NbWS2TeSe, two-dimensional crystal
functional: MACE-MPA-0 (machine-learned potential)
E_f: -0.7 eV per atom

Pb2ZrSnO6 (P4mm)
functional: DFT-HSE06
calculated E_gap: 3.4 eV

hafnium nitride (HfN) (P63/mmc), (10-10) surface plane, 10.9 Å film
functional: rVV10
remark: doubtful: it includes the strain energy of another functional's geometry
E_surf: 2.3 J/m^2

MgZnO2 (P3m1)
functional: HSE06@PBE
calculated E_gap: 3.5 eV
lab value: Mg0.5Zn0.5O (alloy): band gap = 4.5 eV (film)

InAlCO (P3m1)
functional: DFT-PBEsol
unit-cell edge length a: 3.419 Å
lattice constant c: 5.403 Å
theoretical density: 5.156 g/cm^3
average nearest-neighbor distance: 1.993 Å
shortest interatomic distance: 1.915 Å

platinum diarsenide (PtAs2) (P-3m1)
functional: PW91
N(E) within ~0.2 eV of E_F: 0.460 states/eV per atom
mean magnitude of the group velocity on the Fermi surface: 10.14 10⁵ m/s

titanium orthosilicate (TiSiO4) (P-6m2), neutral O vacancy defect (next to 2 Si), 36-atom cell, from the pure elements
functional: DFT-PBEsol
remark: doubtful: it includes the strain energy of another functional's geometry
formation energy E_f: 5.5 eV

FeCr2S4 (I41/amd), Co substituting for Cr, 1 in 8
functional: DFT (LDA)
N(E) within ~0.4 eV of E_F: 0.633 states/eV per atom
electron spin polarization in an energy window around E_F: 61.49 %
M_tot per cell: 5.495 μ_B
highest spin moment of any atom: 2.789 μ_B

WSiC2 (P3m1), neutral W-on-Si antisite defect (site 1 of 2), 32-atom cell, from the pure elements
functional: revTPSS
remark: doubtful: it includes the strain energy of another functional's geometry
formation energy E_f: 2.7 eV

LuFeGaO4 (R3m), neutral Ga-on-Lu antisite defect, 28-atom cell, from the pure elements
functional: DFT-PBEsol
remark: doubtful: it includes the strain energy of another functional's geometry
formation energy E_f: 5.0 eV

K3NdP2O8 (P21/m)
functional: DFT-PBEsol
unit-cell edge length a: 7.412 Å
unit cell dimension b: 5.640 Å
lattice constant c: 9.522 Å

AgAl (R-3m), (11-20) surface plane, 7.3 Å film
functional: WC
N(E) within ~0.2 eV of E_F: 0.333 states/eV per atom

Y3GaO6 (R3)
functional: SevenNet-0 (machine-learned potential)
V/N: 14 Å³/atom

Ga4As2BrCl (Pm)
functional: DFT-PBEsol
V/N: 27 Å³/atom

HgZnSeTe (R3m)
functional: PET-MAD-S 1.6+D3(BJ) (machine-learned potential)
V/N: 28 Å³/atom

TaNb2CN2 (P3m1), Sn substituting for Nb (next to 3 C and 3 N), 1 in 8
functional: DFT-PBE
N(E) within ~0.4 eV of E_F: 0.413 states/eV per atom